Computed values

At the r2SCAN+rVV10 level, the reaction H* + H* → H2(g) (recombinative desorption) at the two atoms of one dimer (Ge-H and Ge-H) on otherwise clean Ge (001)-2×1 surface with −1.5% in-plane lattice strain (2.48 nm² surface cell) (remark: other bonds change too; the surface rearranged as it relaxed) shows a d(H–H) at the TS (bond formed) of 1.10 Å, a transition-state interatomic distance of the Ge–H bond broken in the reaction, smaller of two values of 1.69 Å, a transition-state interatomic distance of the Ge–H bond broken in the reaction, larger of two values of 1.99 Å and a lower bound on the TS imaginary frequency of 1172 cm⁻¹.
At the HSE06 hybrid DFT level, V_O defect in the interface region of HfO2 on Si(001) (interface 2 (bottom Si(001) face against a-HfO2), d = 6.6 Å into the HfO2, site bonded to 3 Hf atoms) (remark: one site in one model; one charge is only metastable; a lower structure may be missing; this method missed its lab check; includes rebonding) shows a ΔQ between the relaxed geometries of charge states +2 and +1 of 17.5 amu^½ Å.
According to r2SCAN meta-GGA, a Ga atom (neighbours O at 1.82, 1.84 and 1.90 Å; H at 1.56 Å; nearest metal Zn at 3.09 Å; 1.56 Å from the defect) at interstitial H (charge -1; as H on metal; nearest metals Ga at 1.6 Å, Zn at 3.1 Å, Zn at 3.2 Å, Ga at 3.2 Å and Zn at 3.3 Å) in amorphous InGaZnO4 of low density (5.24 g/cm³) (remark: such values missed their lab check; a learned potential made the glass; usually not the lowest form at this charge; the sign means little, as η is near 1) has a ⁷¹Ga quadrupolar coupling constant C_Q of -23.6 MHz and a quadrupole asymmetry parameter η of 0.99.
According to ωB97M-V/SMD//B3LYP-D4, the H3O⁺-assisted cleavage of the Si–N bond of Si(NH2)F2-NH2 (a Si3N4 model cluster) by HF in water (3 more waters included explicitly, 1 mol dm⁻³ etchant with its components already associated, proceeds associatively) (remark: this method missed its lab check; ωB97M-V's Si-N barriers are far below those from measured etch rates) has an electronic part (gas phase) of the Gibbs activation barrier at 25 °C of 104.2 kJ/mol, an implicit solvation term in ΔG‡ (25 °C) of -24.0 kJ/mol, a ZPE part of the Gibbs barrier (25 °C) of -5.5 kJ/mol, a ΔH_therm contribution to ΔG‡(25 °C) of -1.7 kJ/mol and a -TΔS term in the Gibbs free energy barrier at 25 °C of 3.1 kJ/mol.
At the HSE06 on r2SCAN geometries level, a Zn atom (neighbours O at 1.93, 1.94, 1.95 and 2.05 Å; nearest metal Zn at 2.86 Å; 5.04 Å from the defect) at an O vacancy (charge +1; the missing O was bonded to 2 Ga and 1 Zn; nearest metals Ga at 1.8 Å, Zn at 2.1 Å, Ga at 2.6 Å, Zn at 3.2 Å and Ga at 3.5 Å) in amorphous Ga-Zn oxide (Ga:Zn = 1:1) (remark: not checked against measurements; a learned potential made the glass; the isotropic part lacks core polarization; this form is never the stable one in HSE06) shows an isotropic HFCC of ⁶⁷Zn of 12.8 MHz, a ⁶⁷Zn hyperfine principal value (smallest in magnitude) of 11.6 MHz, a zinc-67 principal hyperfine parameter A of intermediate magnitude of 12.2 MHz and a principal value of A(⁶⁷Zn) with the largest magnitude of 14.7 MHz.
According to rev-vdW-DF2, an ordered monolayer of the aminosilane C14H16F17NSi (O-H* + R-SiMe2(NMe2) → O-SiMe2R* + HNMe2, R = 1H,1H,2H,2H-perfluorodecyl) on OH-terminated α-quartz SiO2(0001) with 9.7 geminal OH groups per nm² (molecules packed at 2.44 per nm², 2 to a cell) has a number of gauche defects in the chains of 0 per cell, an average number of bonds to the surface of 1 per molecule and an average Si–O bond length (molecule–surface) of 1.70 Å.
At the transition-state theory on rev-vdW-DF2//r2SCAN+rVV10 level, the reaction [CH3S]* + MoO2Cl2 → Cl* + [CH3S]MoO2Cl at a full inhibitor layer of methanethiol (bound by MeSH → CH3S* + ½ H2; 7.8 per nm²) on bare molybdenum(110) (1.54 nm² slab cell, gas phase at 10 Pa) (remark: not checked against measurements; an unconfirmed saddle; the adsorbed precursor is ionized, so this holds only at about one per cell; with estimated vibrations) shows a log10 of the site-normalized net reaction rate in s⁻¹ at 250 °C, with competing channels neglected of -10.6, a log10 of the site-normalized net reaction rate in s⁻¹ at 400 °C, with competing channels neglected of -8.5 and a log10 of the site-normalized net reaction rate in s⁻¹ at 550 °C, with competing channels neglected of -7.1.
According to HISS + transition-state theory with a kT/h prefactor, a dangling bond of N3≡Si• type near the Si3N4 interface with both polar faces of Al0.25Ga0.75N (5.1 Å into the amorphous Si3N4 from interface 2, the N face, (000-1), of Al0.25Ga0.75N against Si3N4, total charge 0, reaction: Si• + HF → Si-F + H) (remark: one path at one site in one model; a higher saddle may be missing; more than one step, with one saddle converged; not checked against measurements) has a log10(k_rev/s⁻¹) with zero-point energy correction at 125 °C of 2.6 and a log10(k_rev/s⁻¹) with zero-point energy correction at 400 °C of 7.0.
According to scalar-relativistic r2SCAN, a free pair of neutral cobalt and antimony atoms (lowest electronic state found, head-on collision, vs. center-of-mass energy) (remark: not checked against measurements) has a closest-approach distance at 300 eV of 0.859 Å, a closest-approach distance at 1000 eV of 0.619 Å and a closest-approach distance at 3000 eV of 0.4459 Å.
At the a collision-limit estimate on ωB97M-V//PBE0-D3(BJ) level, the gas-phase reaction Te(hmds)2 → Te(hmds) + hmds (hmds: bis(trimethylsilyl)amido) (remark: not checked against measurements) shows a log10 of the upper-bound first-order rate constant (s⁻¹) in the high-pressure limit at 200 °C of -3.9, a log10 of the upper-bound first-order rate constant (s⁻¹) in the high-pressure limit at 300 °C of 0.8 and a log10 of the upper-bound first-order rate constant (s⁻¹) in the high-pressure limit at 400 °C of 4.0.
At the ωB97M-V//ωB97X-D3(BJ) level, gaseous AlCl2(dmae) (name: dichloro(2-dimethylaminoethoxo)aluminium) (remark: not checked against measurements) shows a VIE of 9.96 eV and an AIE of 9.31 eV.
At the rev-vdW-DF2 level, AlH3I adsorbate on Al3Ta(110), Al-terminated shows a net adsorbate charge (Bader partitioning of the electron density) of -1.45 e, a ΔΦ upon adsorption (1 adsorbate per 1.4 nm²) of 0.35 eV and a highest harmonic wavenumber of the adsorbate of 1343 cm⁻¹.
According to PBE0-D3(BJ)//ωB97X-D3(BJ), the reactant complex of the gas-phase abstraction Ir(MeCp)(chd) + H → Ir(cyclo[CH2CHCHCHCHCH])(MeCp) + H2 (doublet; chd: 1,3-cyclohexadiene) (remark: not checked against measurements) has a ΔH(298 K) relative to separated reactants of -105.4 kJ/mol.
According to HSE06 hybrid DFT, As on N's site in wurtzite AlN in P63mc (charge +3, spin 1/2, about C1 symmetry, nucleus: N with 4 Al at 1.83 to 1.92 Å, 3.19 Å from the atom with the most spin, mean of 2 alike) has an isotropic hyperfine parameter A_iso of ¹⁴N of 9.10 MHz, an axial part b of the ¹⁴N hyperfine interaction (A∥ = a_iso + 2b) of 4.21 MHz, a ¹⁴N nuclear quadrupole coupling constant of 0.35 MHz, a η of 0.55, a Voronoi spin population of the atom of 0.079 electrons and an integrated s spin density inside the atomic PAW sphere of 0.004 electrons.
At the r2SCAN+rVV10 level, layered hexagonal GaN doped with 8.33 cat% Sc, held flat (+2% biaxial strain relative to the wurtzite phase's (0001) plane, one Ga44Sc4N48 SQS cell) (remark: not checked against measurements) shows an a-axis lattice parameter of 3.270 Å and a unit-cell edge c of 4.818 Å.
At the r2SCAN+rVV10 level, the reaction CH3* + H* → CH4(g) (recombinative desorption) at the two atoms of one dimer (Ge-CH3 and Ge-H) on otherwise clean silicon (001)-(2×1) surface (2.36 nm² surface cell) (remark: not checked against measurements; other bonds change too; the surface rearranged as it relaxed) shows a ΔE_rxn (separated products) of 0.99 eV, a ΔE(ads. products), pre-desorption reaction energy of 0.79 eV and a ΔE_des of the gaseous product of 0.20 eV.
At the r2SCAN meta-GGA level, wurtzite Al0.67Sc0.33N with 8.33% Mg and 8.33% Si on the cation sublattice (fully relaxed Al24Sc16Si4Mg4N48 supercell, one special quasi-random structure) shows a static dielectric constant perpendicular to c at fixed strain of 9.65 and a static relative permittivity ε_r along c at constant strain of 13.28.
At the r2SCAN+rVV10 level, the band of the up-and-down vibration of H bonded to three Cu (one mode per cell) at the reacting site after the step EtSH → SEt* + H* (EtSH dissociates at a bond to H) on clean (111) surface of copper (cell area 0.9 nm²) (remark: not checked against measurements; the product may have lower forms) shows a surface-normal component of the infrared intensity per cell of 0.4 km/mol.
According to HSE06-D3(BJ)//r2SCAN+rVV10, the reaction O-H* + HfCpCl3 → O-HfCl3* + CpH (HfCpCl3 = trichloro(cyclopentadienyl)hafnium) on m-ZrO2(-111) hydroxylated with 4.5 bridging OH nm⁻² (1.33 nm² supercell) (remark: r2SCAN+rVV10 missed its lab check on barriers; a higher saddle may lie on the way) has an apparent activation energy relative to the separated reactants of -2.18 eV.
At the HSE06 on r2SCAN+rVV10 geometries level, Y/Nb co-doped tetragonal Hf0.5Zr0.5O2 (P42/nmc) with 12.5% Y and 12.5% Nb on the cation sites (fully relaxed Hf12Zr12Y4Nb4O64 supercell, one special quasi-random structure) (remark: not checked against measurements) shows a calculated E_g (counting any defect levels) of 4.82 eV.
According to scalar-relativistic r2SCAN, an isolated pair of neutral Ne and Se atoms (lowest electronic state found, spin-unrestricted) has a number of excess majority-spin electrons at a distance of 0.15 Å of 2, a number of excess majority-spin electrons at a distance of 0.2 Å of 2, a number of excess majority-spin electrons at a distance of 0.25 Å of 0.00, a number of excess majority-spin electrons at a distance of 0.3 Å of 0.00, a number of excess majority-spin electrons at a distance of 0.35 Å of 0.00 and a number of excess majority-spin electrons at a distance of 0.4 Å of 0.00.
According to PBEsol ΔSCF on r2SCAN+rVV10 geometries, a surface Rh atom (bonded to 9 Rh, and to I of the adsorbate; level with the adsorbate-free surface's top heavy atom; one of 9 alike) beside reacted SiI4 (split into ISi (on Rh) and 3 × I (on Rh)) on bare Rh(111) (coverage 1.01 per nm²) (remark: its lab check passed, but had no case like this; other products may be lower) has a Rh 3d5/2 BE (vs. E_F, one-point calibration to experiment) of 306.89 eV and a ΔE_B(Rh 3d5/2) relative to the substrate line of -0.33 eV.
According to r2SCAN on r2SCAN+rVV10 geometries, the reaction Al-O + H2O → Al-OH + H-O of one molecule with one Al-O bond in a-Al2O3 (single typical site: bond length 1.79 Å, Al under attack with 4 O neighbors, departing O with 3 Al neighbors and angles to the bond of 125° and 134°) (remark: the same calculation in r2SCAN+rVV10 missed its lab check on reaction energies; a learned potential made the glass; other bonds change too; the search is unsure in glasses with a metal; the attacked bond doesn't fully break) has a reaction energy relative to the gas-phase molecule and the pristine glass (negative = exothermic) of 0.68 eV.
At the DFT (PBEsol) level, the [001] symmetric tilt GB Σ13(510) of fcc-Au (remark: not checked against measurements) shows a work of separation into two free surfaces of 1.93 J/m².